Compound; Space group; System; Functional; Remark; Result
a-TiO2 (4.1 OH/nm²); -; "reaction O-H* + Ru(EtCp)2 → O-Ru(EtCp)* + EtCpH (Ru(EtCp)2 = bis(ethylcyclopentadienyl)ruthenium) at a full inhibitor layer of pyridine (bound by pyridine + H* → C5H6N*; 1.4 per nm²), less one molecule per cell,, surface cell area 1.46 nm²"; r²SCAN+rVV10; one patch of a glass that a learned potential made; "r‡(H–C) for the reacting atoms 1.36 Å; shorter reacting Ru-O distance at the transition state 2.14 Å; longer of the two Ru-O distances involved in the reaction at the transition state 2.17 Å; r‡(O–H) for the reacting atoms 1.29 Å; reacting ruthenium–carbon distance at the transition state, shortest of 5 2.45 Å; reacting Ru-C distance at the transition state, longest of 5 3.70 Å"
a-InGaZnO4 cooled at a rate of 3 × 10¹² K/s; -; "O atom (neighbours In at 2.29 Å (which has 6 O), Zn at 2.29 Å (4 O), In at 2.29 Å (5 O), In at 2.32 Å (5 O), In at 2.34 Å (6 O); 2.82 Å from the defect) at an O vacancy (charge +1; the missing O was bonded to 2 In and 1 Ga; nearest metals In at 2.0 Å, Ga at 2.0 Å, In at 2.1 Å, Ga at 3.3 Å and Zn at 3.5 Å)"; HSE06 on r²SCAN geometries; "not checked against measurements; a learned potential made the glass; it may ionize in a larger cell; this form is never the stable one in HSE06"; "¹⁷O isotropic hyperfine coupling constant -103 MHz; smallest-magnitude principal value of the ¹⁷O hyperfine tensor -86.0 MHz; ¹⁷O hyperfine coupling Ayy (intermediate-magnitude principal value) -87.0 MHz; largest-magnitude principal value of the ¹⁷O hyperfine tensor -136 MHz"
Li3Tl; Fm-3m, #225; -; PBEsol + Boltzmann transport with electron-phonon scattering; the same calculation in r2SCAN missed its lab check on Hall coefficients for a constant mean free path; "295 K ordinary Hall coeff. (low field, − for electrons, + for holes) 1.80 ×10⁻¹⁰ m³/C; lattice-scattering-limited Hall mobility at 295 K 12 cm2/V·s"
splitting of CH3CH(C)NC(CH3)O* into co-products CH3C(O)N* and CH3CHC* on the (0001) face of cobalt; -; -; RPBE//rev-vdW-DF2; not checked against measurements; ΔE_rxn (species adsorbed separately) -0.33 eV
the gas-phase oxidative addition CoCl2 + HCl → CoHCl3; -; -; PW6B95-D3(BJ)//ωB97X-D3(BJ); "the same calculation in ωB97M-V missed its lab check on activation energies; the saddle lies below the product; spin-contaminated"; enthalpy barrier at 298 K with respect to the free reactants on the doublet potential energy surface 203.2 kJ/mol
amorphous oxide of Ga and Zn in the atomic ratio 1:2; -; Zn atom (bonded to 4 O at 1.89 to 2.08 Å), pristine, quenched model 1; LAK on r²SCAN geometries; "such values missed their lab check; a learned potential made the glass"; ⁶⁷Zn NQCC (C_Q) 17.8 MHz
4H-SiC; P63mc, #186; Al at the Si position, 4H polytype, charge 0, spin 1/2, on the hexagonal site of Si, about C1 symmetry, nucleus: Si with 4 C at 1.85 to 1.90 Å, 1.85 Å from the atom with the most spin, mean of 2 alike; r²SCAN on HSE06 geometries; "the cell is far too small for this state; sensitive to the k-mesh; the isotropic part lacks core polarization"; "²⁹Si Fermi contact term 8.79 MHz; anisotropic ²⁹Si hyperfine constant b (A∥ = a + 2b) -0.29 MHz"
CH2NH* on Al/Sc-terminated Al3Sc(111); -; -; optB88-vdW//rev-vdW-DF2; the same calculation in rev-vdW-DF2 missed its lab check on binding energies; "adsorption Gibbs free energy ΔG_ads(T, p) at T = 200 °C and p = 10 Pa, harmonic approximation -0.81 eV; adsorption Gibbs free energy ΔG_ads(T, p) at T = 300 °C and p = 10 Pa, harmonic approximation -0.54 eV; adsorption Gibbs free energy ΔG_ads(T, p) at T = 400 °C and p = 10 Pa, harmonic approximation -0.28 eV"
ZrSi; Cmcm; stoichiometric crystal; PBEsol + transition-state theory with r²SCAN vibrations; "the same calculation in r2SCAN missed its lab check on diffusion in compounds; a lower path may exist"; "activation energy for net-transport (non-tracer) diffusion of whole formula units along the c axis at 300 °C 5.81 eV; log10[Df.u. (cm² s⁻¹)] for net mass transport, not tracer diffusion, at 100 °C, ∥ c -78.4; log10[Df.u. (cm² s⁻¹)] for net mass transport, not tracer diffusion, at 300 °C, ∥ c -51.0; log10[Df.u. (cm² s⁻¹)] for net mass transport, not tracer diffusion, at 400 °C, ∥ c -43.4"
SiO2; P3121, #152; trigonal α-quartz lattice, (01-11)[-12-1-3] shear loading, other strains unconstrained; r2SCAN; the indices depend on the axes' setting, which may be turned 180° about c from the usual one; "Si-O bond length (most elongated bond of this type) under a shear strain of 17.5% 1.619 Å; Si-O bond length (most elongated bond of this type) under a shear strain of 21% 1.623 Å; Si-O bond length (most elongated bond of this type) under a shear strain of 24.5% 1.627 Å; Si-O bond length (most elongated bond of this type) under a shear strain of 28% 1.632 Å; Si-O bond length (most elongated bond of this type) under a shear strain of 31.5% 1.638 Å; Si-O bond length (most elongated bond of this type) under a shear strain of 35% 1.644 Å"
reaction HF + Si(OH)2(OSiH3)(CH2CH2CF3) → SiH3(OH) + SiF(OH)2(CH2CH2CF3) in aqueous solution; -; purely implicit solvation in pure water, undissociated molecules at 1 M; ωB97M-V/SMD//B3LYP-D4; "checked against only a few measurements; the continuum hydrates HF too weakly"; "Gibbs free energy change for the reaction at 25 °C -30.4 kJ/mol; electronic energy of reaction -25.6 kJ/mol"
Ag in place of one Ir atom 0.3 Å below the Al/Ir-terminated IrAl(110) surface; -; -; r²SCAN+rVV10 on rescaled rev-vdW-DF2 geometries; the same calculation in rev-vdW-DF2 missed its lab check on pure metals; "E_sub (Ag replacing Ir, solid Ag and Ir as references) 0.89 eV; solute segregation energy (zero at the corresponding site 4.4 Å deep, negative where this site is more stable) -1.61 eV"
wurtzite CdS; P63mc; Sb on S's site; r²SCAN+rVV10 with HSE06 band edges + a polaron self-interaction correction; "may be too deep; this method missed its lab check"; "(0/-) level relative to the valence band maximum 1.34 eV; (0/-) level's depth below the conduction band minimum 0.89 eV"
vapor-phase GeCl(NH2)3 splitting into neutral GeCl(NH2)2 and NH2 fragments; -; -; PBE0-D3(BJ)//ωB97X-D3(BJ); not checked against measurements; 0 K bond dissociation energy 3.56 eV
HfO2; Pca21, #29; defect pair of Al at the Hf position and a H interstitial, C1-symmetric defect with net charge -2; PBEsol at r²SCAN's lattice; -; shortest H–Hf bond length at the defect (96-site supercell, single k-point) 1.992 Å
H/Si(001)-(2×1), H-covered everywhere but the reaction site; -; reaction Br* + H* → HBr(g) (recombinative desorption) at the two atoms of one dimer (Si-Br and Si-H), 2.36 nm² supercell; r²SCAN+rVV10; not checked against measurements; "ΔE to the non-interacting products (reaction energy) 3.15 eV; ΔEr to the adsorbed product state, prior to desorption 2.79 eV; energy needed to release the adsorbed product into the gas phase 0.36 eV"
Langmuir–Hinshelwood step MoOCl4* + BH2* → MoOCl3* + BH2Cl* on Mo(321); -; -; RPBE//rev-vdW-DF2; this method puts whole depositions too far uphill; ΔE_rxn (species adsorbed separately) -0.26 eV
W in place of Zr at the 180° domain wall on (010) in polar orthorhombic (Pca21) ZrO2; -; with the tetragonal pattern reversed and the polar layers in register, which is locally Pbca, charge +2, defect at (0, 0, 0) of the non-polar parent's cell, one defect per 54 Å² of wall; r²SCAN+rVV10; -; "distance from W to its nearest bonded neighbor at the lowest-energy domain-wall site 1.82 Å; q_Bader(W) at the most stable domain-wall site 3.15 e; shortest tungsten bond in the energetically preferred domain 1.82 Å; q_Bader(W) in the preferred domain 3.15 e"
surface reaction B2* → 2 B* over the Al-terminated (100) plane of RuAl; -; -; RPBE//rev-vdW-DF2; "the saddle has no imaginary mode on a rigid slab; the top lies below the separated reactants or products"; ETS − EIS, with the adsorbed reactant as initial state 1.04 eV
B2 MgAu; -; -; r2SCAN; not checked against measurements; "areal ballistic conductance for transport normal to the (001) plane 0.818 ×10¹⁵ S/m²; areal ballistic conductance for transport normal to the (110) plane 0.851 ×10¹⁵ S/m²; areal ballistic conductance for transport normal to the (111) plane 0.897 ×10¹⁵ S/m²; ballistic conductance per area, mean over all planes 0.853 ×10¹⁵ S/m²"
single Hf atom on Se-deficient freestanding monolayer InSe, one Se atom removed from the top surface; -; initial adsorption site, atom arriving from below; r²SCAN+rVV10; the atom pulls one of the sheet's from its place; "net Bader charge of Hf 1.63 e; Hirshfeld magnetic moment of Hf 0.00 μ_B; total spin moment M_tot 0 μ_B; d_min(Hf–Se) 2.41 Å; d_min(Hf–In) 2.85 Å"
thermal ALD of TiAl on Al-terminated γ-TiAl(110) from Ti(N(CH3)2)2Cl2, then Al(CH3CH(CH2)CH3)3; -; doses: 10 Pa for 2 s then 100 Pa for 10 s, with 5 s purges; a mean-field microkinetic model on r²SCAN+rVV10//rev-vdW-DF2 (worse than guessing on published processes); "this model missed its lab check; growth from the precursor alone may be false; the model has no sink for the precursor's carbon, so any that stays limits growth; saturation is unsure, as dense layers rebuild the surface; the slab's lower magnetic state isn't used; growth, with solid TiN favoured; the co-reactant alone keeps depositing its own metal; not yet steady"; "net Al growth per cycle at 200 °C 0.32 atoms/nm²; net Ti growth per cycle at 200 °C 0.35 atoms/nm²"
gaseous VBr3; -; name: vanadium tribromide; r²SCAN-D4//ωB97X-D3(BJ); the singlet is spin-contaminated, so the true gap is probably about twice this; ΔE(triplet → singlet) excluding zero-point energy 0.37 eV
rutile GeO2; P42/mnm; C on O's site; r2SCAN; -; "carbon Bader net charge at a total defect charge of 0 -0.90 e; carbon Bader net charge at a total defect charge of -1 -1.24 e"